Computed values

HSE06 on r2SCAN+rVV10 geometries gives a free-standing (011) slab of monoclinic (P21/c) ZrO$_2$ with 8 cation layers (with 3 × (O replaced by NH) on each face per 38 Å² cell) (remark: this method missed its lab check; sensitive to the arrangement of H; the k-mesh can miss a band edge) an IP (bulk VBM, average of both sides) of 6.25 eV.
HSE06 on r2SCAN+rVV10 geometries gives a free-standing (001) slab of polar orthorhombic (Pca21) Hf$_{0.5}$Zr$_{0.5}$O$_2$ with 6 cation layers (polar axis c, Hf and Zr in alternate planes, with 1 × (O replaced by N on the positive face and O replaced by F on the negative face) per 26 Å² cell) (remark: not checked against measurements; the k-mesh can miss a band edge) an ionization potential of the positively poled surface of 8.02 eV, an ionisation potential at the negatively polarised face of 7.46 eV, an electron affinity of the positive polar surface of 3.56 eV, an EA (negative polar face) of 3.00 eV and a theoretical energy band gap (counting any surface states) of 4.47 eV.
one-shot HSE06 on r2SCAN+rVV10 orbitals and geometries gives a free-standing (100) film of 6 cation layers cut from monoclinic (P21/c) HfO2 (with 2 H2O taken up on each face per 27 Å² cell) (remark: not checked against measurements; sensitive to the arrangement of H; the k-mesh can miss a band edge) an ionisation potential averaged over the two faces of 7.91 eV, an electron affinity χ (two-surface average) of 1.96 eV and a theoretical energy band gap (counting any surface states) of 5.94 eV.